DFT results

CoPdCuSn (P3m1), (11-20)-oriented surface, 5.8 Å film
functional: r²SCAN
specific surface energy: 0.15 J m-2

CsRbPdSe2 (Imm2)
functional: r²SCAN
computed lowest direct bandgap: 1.567 eV

Sc3RhCo2Ge3 (Amm2), (010)-oriented surface, 5.5 Å film
functional: r²SCAN
mean nearest-neighbor separation: 2.527 Å
film thickness t from the outermost nuclear positions: 4.446 Å
closest atom–atom distance: 2.421 Å

BaCo2S3 (Cmcm)
functional: r²SCAN
lattice parameter a: 8.612 Å
b: 11.13 Å
c-axis lattice parameter: 5.270 Å